Task: estimate the rev-vdW-DF2 result for an ordered monolayer of the phosphonic acid C18H39O3P (R-PO(OH)2 → RPO3H* + ½ H2, R = octadecyl) on Cu(100) (clean surface) (5.26 molecules/nm², 2 per cell) (remark: this kind of calculation missed its lab check; such changes were mostly too negative; a proton has passed between the heads, so the equation gives their average form).
Answer: work function change upon coating -0.88 eV

Q: What does rev-vdW-DF2 give for an ordered monolayer of the phosphonic acid C7H9O3P (R-PO(OH)2 → RPO3H* + H*, R = benzyl, H* on a surface anion) on bare wurtzite ZnO(10-10) (2.39 molecules/nm², 2 per cell) (remark: this kind of calculation missed its lab check; such changes were mostly too negative; protons moved, so the layer isn't quite the equation's product)?
A: The change in work function after coating, taken as the vacuum-level step with band bending neglected is -0.62 eV.

Q: What does r²SCAN+rVV10 on rev-vdW-DF2 geometries give for an ordered monolayer of the thiol C12H26S (R-SH → RS* + ½ H2, R = dodecyl) on W(110) (clean surface) (4.72 molecules/nm², 1 per cell) (remark: this kind of calculation missed its lab check; such changes were mostly too negative)?
A: The work function change upon coating is -2.40 eV.

Q: What does optB88-vdW on rev-vdW-DF2 geometries give for an ordered monolayer of the thiol C12H26S (R-SH → RS* + H*, R = dodecyl, H* on a surface anion) on unfunctionalized Cu2O(111) (4.84 molecules/nm², 3 per cell) (remark: this kind of calculation missed its lab check; such changes were mostly too negative; a non-stoichiometric surface may be more stable; the molecules pull a cation off the surface, and may etch it)?
A: The change in work function after coating, taken as the vacuum-level step with band bending neglected is -1.46 eV.

Q: What does optB88-vdW on rev-vdW-DF2 geometries give for an ordered monolayer of the thiol C6H6S (R-SH → RS* + H*, R = phenyl, H* on a surface anion) on clean monoclinic HfO2(-111) (2.29 molecules/nm², 1 per cell) (remark: this kind of calculation missed its lab check; such changes were mostly too negative)?
A: The change in work function after coating, taken as the vacuum-level step with band bending neglected is -0.73 eV.

Q: What does r²SCAN+rVV10 on rev-vdW-DF2 geometries give for an ordered monolayer of the sulfonic acid C18H38O3S (R-SO3H → RSO3* + ½ H2, R = octadecyl) on Co(0001) (clean surface) (3.81 molecules/nm², 1 per cell) (remark: this kind of calculation missed its lab check; such changes were mostly too negative)?
A: The work function change upon coating is -0.58 eV.

Task: estimate the optB88-vdW on rev-vdW-DF2 geometries result for an ordered monolayer of the alkyne C10H18 (R-C≡CH → RCC* + ½ H2, R = octyl) on unfunctionalized TiN(100) (3.74 molecules/nm², 1 per cell) (remark: this kind of calculation missed its lab check; such changes were mostly too negative; noisy by about 0.05 eV).
Answer: work function change upon coating 0.75 eV

Q: What does rev-vdW-DF2 give for an ordered monolayer of the amine C6H7N (R-NH2 → RNH2*, R = phenyl) on Mo(110) (clean surface) (3.58 molecules/nm², 1 per cell) (remark: this kind of calculation missed its lab check; such changes were mostly too negative)?
A: The work function change upon coating is -1.74 eV.

Q: What does optB88-vdW on rev-vdW-DF2 geometries give for an ordered monolayer of the alkyne C14H26 (R-C≡CH → RCC* + ½ H2, R = dodecyl) on Ru(0001) (clean surface) (3.97 molecules/nm², 1 per cell) (remark: this kind of calculation missed its lab check; such changes were mostly too negative; noisy by about 0.05 eV)?
A: The work function change upon coating is -1.24 eV.

Task: estimate the BEEF-vdW on rev-vdW-DF2 geometries result for an ordered monolayer of the phosphonic acid C18H39O3P (R-PO(OH)2 → RPO3H* + ½ H2, R = octadecyl) on Au(111) (clean surface) (3.92 molecules/nm², 2 per cell) (remark: this kind of calculation missed its lab check; such changes were mostly too negative; without the herringbone reconstruction).
Answer: work function change upon coating -0.60 eV

Q: What does optB88-vdW on rev-vdW-DF2 geometries give for an ordered monolayer of the phosphonic acid C2H7O3P (R-PO(OH)2 → RPO3H* + H*, R = ethyl, H* on a surface anion) on anatase-type TiO2 with a clean exposed (101) plane (2.58 molecules/nm², 1 per cell) (remark: this kind of calculation missed its lab check; such changes were mostly too negative)?
A: The change in work function after coating, taken as the vacuum-level step with band bending neglected is -1.60 eV.

Task: estimate the rev-vdW-DF2 result for an ordered monolayer of the carboxylic acid C11H5F17O2 (R-COOH → RCOO* + H*, R = 1H,1H,2H,2H-perfluorodecyl, H* on a surface anion) on clean monoclinic ZrO2(-111) (2.25 molecules/nm², 1 per cell) (remark: this kind of calculation missed its lab check; such changes were mostly too negative).
Answer: change in work function after coating, taken as the vacuum-level step with band bending neglected 0.11 eV